r2SCAN predicts that the (100) surface of Nb2Fe (space group I4/mcm) (9.0 Å film) has an E_vac − EF of 3.45 eV.
HSE06 predicts that the (100) surface of CaSc2Zn9 (space group #12) (4.3 Å thick) has an E_vac − EF of 3.78 eV.
PBEsol predicts that a (010) film of Al2Cu (about 8 Å thick ({110} on the underlying cubic axes), with Ru for the outermost Cu) has an E_vac − EF of 4.36 eV.
r2SCAN+rVV10 gives the (001) surface of NbRhNi2 (space group #59) (13.8 Å thick) an E_vac − EF of 4.69 eV.
rev-vdW-DF2 gives the (110) surface of YAg8 (space group #139) (12.4 Å thick) an E_vac − EF of 4.35 eV.
PBEsol gives the (110) surface of Fe2IrAl3 (space group P4/mmm) (4.1 Å film) an E_vac − EF of 4.67 eV.
r2SCAN gives the (110) surface of Zr2CrZn (space group #123) (6.9 Å thick) an E_vac − EF of 4.19 eV.
HISS gives the (101) surface of RhPt4Al5 (space group P4/m) (8.5 Å film) an E_vac − EF of 4.52 eV.
PBEsol gives the (10-10) surface of Rh2Au3Zn4 (space group #164) (11.1 Å thick) an E_vac − EF of 4.78 eV.
BEEF-vdW predicts that the (100) surface of Sr2As (space group #139) (7.1 Å thick) has an E_vac − EF of 2.80 eV.
AM05 predicts that the (100) surface of LaPtAuSi2 (space group P4/nmm) (8.6 Å film) has an E_vac − EF of 3.89 eV.
HSE06 gives a (001) film of AgSnMnTe3 (about 9 Å thick (on the ordered crystal's own axes)) (remark: doubtful) an E_vac − EF of 5.02 eV.